the ionizing electron–Hf(OH)4 collision in the gas phase that yields the Hf(OH)3 cation, a neutral OH fragment and 2 free electrons was studied in PBE0-D3(BJ)//ωB97X-D3(BJ) (remark: not checked against measurements), where its thermodynamic energy threshold E_thr at 0 K equals 11.89 eV.

Within ωB97M-V//ωB97X-D3(BJ), the gas-phase dissociative ionization e⁻ + SiCl4(PMe3) → SiCl3(PMe3)⁺ + Cl + 2 e⁻ (remark: not checked against measurements) is found to have a thermodynamic energy threshold E_thr at 0 K of 9.01 eV.

Within PBE0-D3(BJ)//ωB97X-D3(BJ), the gas-phase reaction e + Ta(SiCl3)Cl4 → Ta(SiCl3)Cl3⁺ + Cl + 2e with rearrangement of the fragment ion (remark: not checked against measurements) is found to have a thermodynamic energy threshold E_thr at 0 K of 10.98 eV.

the gas-phase ion-pair formation e⁻ + GeCl2(NMe2) → GeCl2⁻ + NMe2⁺ + e⁻ was studied in ωB97M-V//ωB97X-D3(BJ) (remark: not checked against measurements; a ground state's spin is unsure; the ion is taken intact, though it has a lower isomer), where its thermodynamic energy threshold E_thr at 0 K equals 8.55 eV.

Within CCSD(T)//ωB97X-D3(BJ), the gas-phase dissociative electron attachment e⁻ + TeMe(SMe) → Te(SMe)⁻ + CH3 (remark: not checked against measurements) is found to have a thermodynamic energy threshold E_thr at 0 K of 0.17 eV.

gas-phase negative ion formation via e⁻ + RhHF2 → RhF2 + H⁻ was studied in ωB97M-V//ωB97X-D3(BJ) (remark: not checked against measurements), where its thermodynamic energy threshold E_thr at 0 K equals 1.23 eV.

the ionizing electron–BCl2(NH2) collision in the gas phase that yields the BCl2 cation, a neutral NH2 fragment and 2 free electrons was studied in r²SCAN-D4//ωB97X-D3(BJ) (remark: not checked against measurements), where its thermodynamic energy threshold E_thr at 0 K equals 12.93 eV.

Within r²SCAN-D4//ωB97X-D3(BJ), the ionizing electron–SiH(OSiH3) collision in the gas phase that yields the SiH cation, a neutral SiH3O fragment and 2 free electrons (remark: not checked against measurements) is found to have a thermodynamic energy threshold E_thr at 0 K of 13.24 eV.

the gas-phase ion-pair dissociation e⁻ + InCl2(OCH2CF3) → InCl(OCH2CF3)⁺ + Cl⁻ + e⁻ was studied in B2GP-PLYP-D3(BJ)//ωB97X-D3(BJ) (remark: not checked against measurements), where its thermodynamic energy threshold E_thr at 0 K equals 7.89 eV.

the F-loss channel forming TiF2(NH2)⁻ in DEA to gaseous TiF3(NH2) was studied in ωB97M-V//ωB97X-D3(BJ) (remark: not checked against measurements; a ground state's spin is unsure; spin-contaminated), where its thermodynamic energy threshold E_thr at 0 K equals 5.10 eV.

the gas-phase ion-pair formation e⁻ + HfH(vinyl)3 → Hf(vinyl)3⁺ + H⁻ + e⁻ was studied in B2GP-PLYP-D3(BJ)//ωB97X-D3(BJ) (remark: not checked against measurements), where its thermodynamic energy threshold E_thr at 0 K equals 8.40 eV.

the gas-phase ion-pair dissociation e⁻ + PO2Br → POBr⁺ + O⁻ + e⁻ was studied in CCSD(T)//ωB97X-D3(BJ) (remark: not checked against measurements), where its thermodynamic energy threshold E_thr at 0 K equals 14.15 eV.

the ionizing electron–AlH(OH2) collision in the gas phase that yields the AlH cation, a neutral H2O fragment and 2 free electrons was studied in CCSD(T)//ωB97X-D3(BJ) (remark: not checked against measurements; a structure keeps a stray imaginary mode), where its thermodynamic energy threshold E_thr at 0 K equals 8.65 eV.

Within B2GP-PLYP-D3(BJ)//ωB97X-D3(BJ), the gas-phase dissociative electron attachment e⁻ + ZrCl3(OSiMe3) → ZrCl2(OSiMe3)⁻ + Cl (remark: not checked against measurements) is found to have a thermodynamic energy threshold E_thr at 0 K of 4.05 eV.

Within PBE0-D3(BJ)//ωB97X-D3(BJ), gas-phase negative ion formation via e⁻ + Zr(O)H2 → ZrH2 + O⁻ (remark: not checked against measurements) is found to have a thermodynamic energy threshold E_thr at 0 K of 6.31 eV.

the gas-phase dissociative ionization e⁻ + BH2(NHMe) → BH(NHMe) + H⁺ + 2 e⁻ was studied in CCSD(T)//ωB97X-D3(BJ) (remark: not checked against measurements), where its thermodynamic energy threshold E_thr at 0 K equals 18.12 eV.

the gas-phase dissociative electron attachment e⁻ + WF6(NHMe2) → WF5(NHMe2)⁻ + F was studied in B2GP-PLYP-D3(BJ)//ωB97X-D3(BJ) (remark: not checked against measurements), where its thermodynamic energy threshold E_thr at 0 K equals 2.29 eV.

the gas-phase dissociative electron attachment e⁻ + AlMePh → AlMe + Ph⁻ was studied in B2GP-PLYP-D3(BJ)//ωB97X-D3(BJ) (remark: not checked against measurements), where its thermodynamic energy threshold E_thr at 0 K equals 1.36 eV.

Within ωB97M-V//ωB97X-D3(BJ), the gas-phase dipolar dissociation e⁻ + Cu(O2CH) → Cu⁺ + O2CH⁻ + e⁻ (remark: not checked against measurements) is found to have a thermodynamic energy threshold E_thr at 0 K of 7.89 eV.

the AlF2 + H⁺ + 2e⁻ channel in the electron ionization of gas-phase AlHF2 was studied in r²SCAN-D4//ωB97X-D3(BJ) (remark: not checked against measurements), where its thermodynamic energy threshold E_thr at 0 K equals 17.07 eV.

Within ωB97M-V//ωB97X-D3(BJ), the ionizing electron–InCl3(CO) collision in the gas phase that yields the InCl3 cation, a neutral CO fragment and 2 free electrons (remark: not checked against measurements) is found to have a thermodynamic energy threshold E_thr at 0 K of 11.35 eV.

Within r²SCAN-D4//ωB97X-D3(BJ), the formation of neutral H and a weakly bound [BH2(thf)]⁻ fragment cluster by DEA to BH3(thf) in the gas phase (thf: tetrahydrofuran) (remark: not checked against measurements; a ground state's spin is unsure) is found to have a thermodynamic energy threshold E_thr at 0 K of 4.41 eV.

Within ωB97M-V//ωB97X-D3(BJ), the gas-phase dissociative ionization e⁻ + SnMeCl → SnMe⁺ + Cl + 2 e⁻ (remark: not checked against measurements) is found to have a thermodynamic energy threshold E_thr at 0 K of 10.72 eV.

Within r²SCAN-D4//ωB97X-D3(BJ), the Cl-loss channel forming MoO2H⁻ in DEA to gaseous MoO2HCl (remark: not checked against measurements) is found to have a thermodynamic energy threshold E_thr at 0 K of 2.46 eV.